{"compound": "WBr5 adsorbate on W(110)", "method": "rev-vdW-DF2", "remark": "some starts fell apart, so it may be short-lived", "minimum W(ads)-W(surf) bond distance [Å]": 2.58, "shortest adsorbate-to-substrate Br–W bond distance [Å]": 2.60, "d_max(W-Br) within the adsorbate [Å]": 2.78}